Calculated properties

| Compound | Symmetry | System | Theory | Remark | ω_max(Γ) [cm-1] |
|---|---|---|---|---|---|
| Cu2ZnGeSe3Te | Cm | - | r2SCAN meta-GGA | without LO-TO splitting | 254 |
| TiNbMoCu | F-43m | (001) plane strained biaxially by +0.5% | HSE06 hybrid DFT | without LO-TO splitting | 239 |
| BaMg2AgAl | I4mm | - | PET-OMat-S (machine-learned potential) | without LO-TO splitting | 228 |
| AgTi4 | I4/mmm | at the lattice parameters of AgAl4 | PET-OMat-S (machine-learned potential) | without LO-TO splitting | 274 |
| RaS2 | C2/c | (001) plane strained biaxially by -0.8% | DFT (PBEsol) | without LO-TO splitting | 456 |
| Mg2Sc2Ni | I4/mmm | - | DFT (PBEsol) | without LO-TO splitting | 276 |
| RbTaN2 | R-3m | - | SevenNet-0 (machine-learned potential) | without LO-TO splitting | 574 |
| delta1-MoN | - | - | DFT (PBEsol) | without LO-TO splitting | 512 |
| GaAl3As2PSb | Pm | (001) plane strained biaxially by +0.5% | PET-OMAD-S (machine-learned potential) | without LO-TO splitting | 396 |
| Sn2SiC | P3m1 | - | DFT (PBEsol) | without LO-TO splitting | 783 |
| NiCu3Ag2 | P-3m1 | uniaxial [0001] strain of +2% | EAM (force field) | without LO-TO splitting | 249 |
| CdSbP | C2 | - | PET-MAD-S 1.6 (machine-learned potential) | without LO-TO splitting | 412 |